Computed values

With HSE06 on r2SCAN geometries, we obtain for P-site Se in the core of the 30° P-core Shockley partial in InP (indium phosphide) (F-43m) (Burgers vector 1/6⟨112⟩, line along ⟨110⟩, glide plane (111), core structure: glide set, with its core atoms paired along the line, one defect per 16.7 Å of line) (remark: the same calculation in r2SCAN missed its lab check in Si; includes the potential of a charged line, which depends on the cell) a binding energy to the dislocation (positive = attractive) at a Fermi level 0.55 eV above the VBM of -0.04 eV and a binding energy to the dislocation (positive = attractive) at a Fermi level 1.29 eV above the VBM of 1.06 eV.
With r²SCAN, we obtain for Ga on an interstitial site at the 90° Lomer dislocation in Si (silicon) (Fd-3m) (Burgers vector 1/2⟨110⟩, line along ⟨110⟩, glide plane (001), core structure: 5/7 ring, one defect per 15.4 Å of line) (remark: this method missed its lab check; the crystal between the cell's cores is strongly sheared) a binding energy to the dislocation (positive = attractive) at a Fermi level 0.21 eV above the VBM of 1.37 eV and a binding energy to the dislocation (positive = attractive) at a Fermi level 0.54 eV above the VBM of 1.55 eV.
Calculations on scandium on the gallium site at the undissociated basal-plane screw dislocation in GaN (gallium nitride) (P6_3mc) (Burgers vector 1/3⟨11-20⟩, line along ⟨11-20⟩, core structure: shuffle set, in the middle of a six-membered ring, one defect per 12.7 Å of line) with r²SCAN (remark: this method missed its lab check in Si) yield a binding energy to the dislocation (positive = attractive) at a Fermi level 0.16 eV above the VBM of 1.00 eV and a binding energy to the dislocation (positive = attractive) at a Fermi level 2.15 eV above the VBM of 1.00 eV.